First-principles data

When the Ir(111)/Pca2_1-Hf0.5Zr0.5O2(111)/Ir(111) junction in short circuit (6 cation planes thick, ordered alloy, fcc Ir strained to fit the film, abrupt single-domain model, polarization counted from cubic fluorite, with 1/2 O removed and 1/2 F added for each outermost cation at its top interface, polarized away from the top interface) is calculated with r2SCAN+rVV10 (remark: not checked against measurements), the n-type Schottky barrier shift at the top interface with respect to the stoichiometric case is -0.32 eV.
When the short-circuited Ru/wz-Al0.67Sc0.33N/Ru heterostructure with all layers (0001)-oriented (8 cation planes thick, ordered alloy with zigzag chains of the rarer cation, hcp Ru strained to fit the film, abrupt single-domain model, with 1 N added for each outermost cation at its top interface, polarized toward the top interface) is calculated with RPBE on r2SCAN+rVV10 geometries (remark: not checked against measurements), the n-type Schottky barrier shift at the top interface with respect to the stoichiometric case is 0.19 eV.
We ran RPBE on r2SCAN+rVV10 geometries on a shorted capacitor of polar (Pca21) Hf0.5Zr0.5O2 (111) between Rh(111) electrodes (6 cation planes thick, ordered alloy, fcc Rh strained to fit the film, abrupt single-domain model, polarization counted from cubic fluorite, with 1/2 O removed for each outermost cation at its top interface, polarized toward the top interface) (remark: not checked against measurements) and found that its n-type Schottky barrier shift at the top interface with respect to the stoichiometric case is -0.25 eV.
We ran LDA on r2SCAN+rVV10 geometries on a polar Pca2_1 HfO2(001) slab between the (110) faces of two tungsten electrodes shorted together (8 cation planes thick, bcc W strained to fit the film, abrupt single-domain model, polarization counted from cubic fluorite, with 1/2 H added for each outermost cation at its top interface, polarized toward the top interface) (remark: not checked against measurements) and found that its n-type Schottky barrier shift at the top interface with respect to the stoichiometric case is -0.14 eV.